Simulation summary

Calculations on Si on La's site next to a vacancy of O in hexagonal La2O3 (P-3m1) (charge 0, spin 1/2, on the O site with 4 La at a mean 2.39 Å, about Cs symmetry, nucleus: La with 7 O at 2.36 to 2.77 Å, 3.99 Å from the atom with the most spin, mean of 2 alike) with DD-PBE0 on HSE06 geometries (remark: hardly checked against measurements for such a metal; this charge is never the stable one; the orbital term is left out, and may be large; the isotropic part lacks core polarization) yield an isotropic HFCC for lanthanum-139 of 7.01 MHz and a b(¹³⁹La) (A∥ = a<sub>iso</sub> + 2b) of 0.24 MHz.